First-principles data

According to transition-state theory on r2SCAN+rVV10, SiHCl3 adsorbed on methylated amorphous SiO2 as a model for SiOCH, with 2.8 Si–CH3 nm⁻² and 1.4 OH nm⁻² (A = 1.45 nm² per cell) (remark: not checked against measurements; one patch of a glass that a learned potential made; the slab may have a lower form) has an activation energy for molecular desorption from the Arrhenius equation at 250 °C of 0.38 eV, a base-10 logarithm of the Arrhenius A factor for non-dissociative desorption in s⁻¹ at 250 °C of 15.9, a decadic logarithm of the molecular desorption rate constant in s⁻¹ at 150 °C of 11.3, a decadic logarithm of the molecular desorption rate constant in s⁻¹ at 250 °C of 12.2 and a decadic logarithm of the molecular desorption rate constant in s⁻¹ at 350 °C of 12.8.